First-principles data

Task: estimate the r²SCAN result for Cu2ZnF8 in P21/c.
Answer: magnetic moment per atom 0.00 μB/atom